DFT results

- Sr4Mg4Si3Ge (Pm): DFT-r2SCAN mean distance from Si to its 9 nearest neighbours 3.102 Å, mean distance from Ge to its 9 nearest neighbours 3.108 Å